DFT results

When gaseous Cr(PF3) (name: (trifluorophosphine)chromium) is calculated with ωB97M-V//ωB97X-D3(BJ), the proportion of Cr 4s character in the extra electron's orbital in the optimised anion structure is 83 %, the proportion of P 3p character in the extra electron's orbital in the optimised anion structure is 6 %, the excess-electron orbital weight outside the occupied free-atom shells (relaxed anion) is 6 % and the r_rms of the extra electron's orbital in the relaxed anion is 2.6 angstrom.